Calculated properties

compound & symmetry & system & method & remark & result \\
\hline
Nb (columbium) & #229 & H-O pair (interstitial H and interstitial O), supercell with 108 lattice sites & RPBE on rescaled r²SCAN geometries & not checked against measurements & binding energy (of the most stable configuration found, positive if they attract) 0.053 eV \\
Ru (elemental ruthenium) & #194 & Ti-P pair (Ti on Ru's site and P on Ru's site), supercell with 96 lattice sites & PBEsol on rescaled r²SCAN geometries & the same calculation in r2SCAN missed its lab check on indium's pairs in Cu and Ag; the interaction reaches far, so further shells and periodic images may matter & binding energy (of the most stable configuration found, positive if they attract) 0.203 eV \\
CuAl$_2$ (copper dialuminide) & #140 & Mn-Mn pair (Mn on Cu's site), theta phase, supercell of 96 atoms when defect-free & r2SCAN & not checked against measurements; the functionals find different magnetic states & binding energy (of the most stable configuration found, positive if they attract) 0.212 eV \\
Al (aluminium) & #225 & Ru-Ru pair (Ru on Al's site), 108-site cell, d$_{pair}$ = 4.03 Å, site-to-site distance 3.99 Å, 4 host neighbors in common & PBEsol on rescaled r²SCAN geometries & the same calculation in r2SCAN missed its lab check on indium's pairs in Cu and Ag; the interaction reaches far, so further shells and periodic images may matter; may not be converged with the k-mesh & binding energy (positive if they attract) 0.015 eV \\
NiSi (nickel monosilicide) & #62 & C-O pair (C off-centre on a vacant Ni site and O off-centre on a vacant Ni site), MnP-type lattice, 96-site supercell, 3.21 Å apart on sites 3.34 Å apart, with 1 host neighbour(s) in common, C next to 4 Si and 1 Ni, O next to 3 Si & PBEsol on rescaled r²SCAN geometries & not checked against measurements; may include binding to the vacancies beside the guests; the interaction reaches far, so further shells and periodic images may matter & binding energy (positive if they attract) -0.223 eV \\
single Sr atom on freestanding 1T-HfS$_2$ monolayer with one S vacancy in the top S layer & - & - & RPBE on r²SCAN+rVV10 geometries & the same calculation in r2SCAN+rVV10 missed its lab check & binding energy (at its deepest site, against the free atom, positive if bound) 2.73 eV; energy relative to an adatom on the pristine sheet (at its deepest site) 0.17 eV \\
Mo (molybdenum) & #229 & C-H pair (interstitial C and interstitial H), 108-site cell, d(C–H) = 3.06 Å, 1 host neighbor in common, CN(C–Mo) = 6, CN(H–Mo) = 4 & RPBE on rescaled r²SCAN geometries & not checked against measurements; the interaction reaches far, so further shells and periodic images may matter & binding energy (positive if they attract) -0.056 eV \\
one Cl atom on free-standing monolayer 1H-MoS$_2$ with O in place of one S of the upper face & - & - & rev-vdW-DF2 on r²SCAN+rVV10 geometries & barely checked against measurements & binding energy (at its deepest site, against the free atom, positive if bound) 0.99 eV; energy relative to ½ Cl2 (at its deepest site) 0.42 eV; energy relative to an adatom on the pristine sheet (at its deepest site) 0.00 eV \\
one Sr atom on a free-standing trigonal-prismatic (1H) WS$_2$ monolayer with two adjacent S top-bottom pairs missing & - & - & rev-vdW-DF2 on r²SCAN+rVV10 geometries & the same calculation in r2SCAN+rVV10 missed its lab check & binding energy (at its deepest site, against the free atom, positive if bound) 3.59 eV; energy relative to the free atom (at the transition state for passing through) 1.62 eV; energy relative to an adatom on the pristine sheet (at its deepest site) -2.73 eV; energy relative to an adatom on the pristine sheet (at the transition state for passing through) 2.47 eV \\
single Ca atom on free-standing monolayer 1H-WS$_2$ with one S of the top layer substituted by O & - & - & r²SCAN+rVV10 & this method missed its lab check & binding energy (at its deepest site, against the free atom, positive if bound) 1.99 eV; energy relative to the free atom (at the transition state for passing through) 5.24 eV; energy relative to bulk Ca (at its deepest site) 0.25 eV; energy relative to bulk Ca (at the transition state for passing through) 7.47 eV; energy relative to an adatom on the pristine sheet (at its deepest site) -0.77 eV; energy relative to an adatom on the pristine sheet (at the transition state for passing through) 6.45 eV \\
Cu (copper) & #225 & Ag-S pair (Ag on Cu's site and S on Cu's site), 108-site cell, d$_{pair}$ = 4.38 Å, site-to-site distance 4.37 Å, 2 host neighbors in common & PBEsol on rescaled r²SCAN geometries & the same calculation in r2SCAN missed its lab check on indium's pairs in Cu and Ag & binding energy (positive if they attract) 0.008 eV \\
NiAl (nickel monoaluminide) & #221 & H-O pair (interstitial H and O off-centre on a vacant Ni site), CsCl-type structure, 108-site supercell & r2SCAN & not checked against measurements; the lone H has another site of nearly the same energy; may include binding to the vacancy beside O & binding energy (of the most stable configuration found, positive if they attract) 0.407 eV \\
In adatom on free-standing single-layer 1H-MoS$_2$ under 2% biaxial tensile strain, with one S vacancy in the top face and one in the bottom face as close as possible & - & - & RPBE on r²SCAN+rVV10 geometries & the same calculation in r2SCAN+rVV10 missed its lab check & binding energy (at its deepest site, against the free atom, positive if bound) 1.88 eV; energy relative to the free atom (at the transition state for passing through) 1.39 eV; energy relative to an adatom on the pristine sheet (at its deepest site) -0.90 eV; energy relative to an adatom on the pristine sheet (at the transition state for passing through) 2.36 eV \\
one Sc atom on a free-standing octahedral (1T) TiS$_2$ monolayer missing one S atom from the upper face and a nearest S atom from the lower face & - & - & HSE06+rVV10 on r²SCAN+rVV10 geometries & the same calculation in r2SCAN+rVV10 missed its lab check; the empty opening is metastable; at its deepest site the atom has taken the place of one Ti, which it pushed off & binding energy (at its deepest site, against the free atom, positive if bound) 5.46 eV; energy relative to an adatom on the pristine sheet (at its deepest site) 0.02 eV \\
isolated Se atom on free-standing pristine single-layer 1H-WSe$_2$ & - & - & r²SCAN+rVV10 & barely checked against measurements & binding energy (at its deepest site, against the free atom, positive if bound) 1.26 eV \\
one Re atom on free-standing monolayer 1H-MoSe2 with O in place of one Se of the upper face & - & - & RPBE on r²SCAN+rVV10 geometries & the same calculation in r2SCAN+rVV10 missed its lab check & binding energy (at its deepest site, against the free atom, positive if bound) 2.46 eV; energy relative to the free atom (at the transition state for passing through) -0.76 eV; energy relative to an adatom on the pristine sheet (at its deepest site) -1.89 eV; energy relative to an adatom on the pristine sheet (at the transition state for passing through) -0.19 eV \\
one Mg atom on free-standing pristine monolayer InSe & - & - & RPBE on r²SCAN+rVV10 geometries & the same calculation in r2SCAN+rVV10 missed its lab check; may not be converged; a lower state that displaces an atom of the sheet isn't counted & binding energy (at its deepest site, against the free atom, positive if bound) -0.02 eV \\
single V atom on free-standing ML 1H-WSe$_2$ with an in-plane Se divacancy, both vacancies in the top face at adjacent sites & - & - & HSE06+rVV10 on r²SCAN+rVV10 geometries & the same calculation in r2SCAN+rVV10 missed its lab check & binding energy (at its deepest site, against the free atom, positive if bound) 3.82 eV; energy relative to the free atom (at the transition state for passing through) -0.72 eV; energy relative to an adatom on the pristine sheet (at its deepest site) -2.61 eV; energy relative to an adatom on the pristine sheet (at the transition state for passing through) 0.49 eV \\
one Sr atom on free-standing monolayer 1H-MoS2 with three empty S columns about one ring & - & - & r²SCAN+rVV10 & this method missed its lab check; a lower state that displaces an atom of the sheet isn't counted & binding energy (at its deepest site, against the free atom, positive if bound) 5.00 eV; energy relative to bulk Sr (at its deepest site) -3.02 eV; energy relative to an adatom on the pristine sheet (at its deepest site) -3.24 eV \\
single Y atom on freestanding pristine monolayer 1T-PtS$_2$ & - & - & rev-vdW-DF2 on r²SCAN+rVV10 geometries & the same calculation in r2SCAN+rVV10 missed its lab check; at its deepest site the atom has taken the place of one Pt, which it pushed off & binding energy (at its deepest site, against the free atom, positive if bound) 6.01 eV \\
single Se atom, free-standing graphene, 21.8° tilt grain boundary of 5- and 7-rings & - & - & HSE06-D3(BJ) on r²SCAN+rVV10 geometries & barely checked against measurements & binding energy (at its deepest site, against the free atom, positive if bound) 0.75 eV \\
one V atom on free-standing monolayer 1T-HfSe2 with one Se vacancy in the upper face & - & - & r²SCAN+rVV10 & this method missed its lab check & binding energy (at its deepest site, against the free atom, positive if bound) 3.35 eV; energy relative to bulk V (at its deepest site) 1.57 eV; energy relative to an adatom on the pristine sheet (at its deepest site) -0.34 eV \\
single Cs atom on freestanding pristine monolayer GaSe & - & - & rev-vdW-DF2 on r²SCAN+rVV10 geometries & the same calculation in r2SCAN+rVV10 missed its lab check & binding energy (at its deepest site, against the free atom, positive if bound) 1.45 eV \\
one Cl atom on free-standing monolayer h-BN with a four-atom hole (one N and its three neighbours) whose 6 rim atoms are replaced by O & - & - & HSE06-D3(BJ) on r²SCAN+rVV10 geometries & barely checked against measurements; a site away from the opening is lower & binding energy (at its deepest site, against the free atom, positive if bound) 0.23 eV; energy relative to ½ Cl2 (at its deepest site) 1.08 eV; energy relative to an adatom on the pristine sheet (at its deepest site) 0.26 eV \\
one C atom on isolated single-layer h-BN with a tetravacancy of one N and its three neighbours, functionalized with 6 H atoms, one on each rim atom & - & - & rev-vdW-DF2 on r²SCAN+rVV10 geometries & barely checked against measurements; a lower state that displaces an atom of the sheet isn't counted & binding energy (at its deepest site, against the free atom, positive if bound) 3.34 eV; energy relative to an adatom on the pristine sheet (at its deepest site) -2.19 eV \\
single Nb atom on freestanding 1H-MoTe$_2$ monolayer with an Te divacancy formed by removing the top and bottom Te atoms of one column & - & - & rev-vdW-DF2 on r²SCAN+rVV10 geometries & the same calculation in r2SCAN+rVV10 missed its lab check & binding energy (at its deepest site, against the free atom, positive if bound) 6.28 eV; energy relative to the free atom (at the transition state for passing through) -5.39 eV; energy relative to an adatom on the pristine sheet (at its deepest site) -3.88 eV; energy relative to an adatom on the pristine sheet (at the transition state for passing through) -3.00 eV \\
one Br atom on free-standing graphene with a divacancy rebuilt as three pentagons and three heptagons & - & - & rev-vdW-DF2 on r²SCAN+rVV10 geometries & barely checked against measurements & binding energy (at its deepest site, against the free atom, positive if bound) 1.37 eV; energy relative to ½ Br2 (at its deepest site) -0.13 eV; energy relative to an adatom on the pristine sheet (at its deepest site) -0.51 eV \\